Computed values

Ni₂CsP₂ [C2/m, no. 12] by r2SCAN → formation energy -0.61 eV atom⁻¹
Sc2Mo3O12 [Pbcn] by r2SCAN → formation energy -2.67 eV atom⁻¹
Co₂CsAs₂ [P3̄m1, no. 164] by r2SCAN → formation energy -0.20 eV atom⁻¹
Ca₃Hf₂Ge₂Mo₃O₂₀ [C2/c, no. 15] by HSE06 → formation energy -2.57 eV atom⁻¹
Hg₂Pt₅Ti [P4/mmm, no. 123] by r2SCAN → formation energy -0.47 eV atom⁻¹
Ge₂Te₃ [C2, no. 5] by r2SCAN+rVV10 → formation energy -0.03 eV atom⁻¹
IrReB₄ [Pmma, no. 51] by r2SCAN → formation energy -0.27 eV atom⁻¹
AgIr2Te4 [P-3m1] by r2SCAN+rVV10 → formation energy -0.20 eV atom⁻¹
PtCaSi [P2₁3, no. 198] by r2SCAN → formation energy -1.07 eV atom⁻¹
Ga2Al5 [C2/m] by r2SCAN → formation energy 0.05 eV atom⁻¹
TaTiO₄ [I4₁md, no. 109] by r2SCAN+U → formation energy -3.24 eV atom⁻¹
Ga₂HgSiAs₄ [I4̄2m, no. 121] by r2SCAN → formation energy -0.24 eV atom⁻¹
MoCrBiO₆ [Pna2₁, no. 33] by r2SCAN+U → formation energy -1.93 eV atom⁻¹
Li3NiIr5Zn [P1] by r2SCAN → formation energy -0.20 eV atom⁻¹
Ru₄Si₃ [I4/mmm, no. 139] by r2SCAN → formation energy -0.54 eV atom⁻¹
SnZnRu [Fdd2, no. 43] by r2SCAN → formation energy -0.11 eV atom⁻¹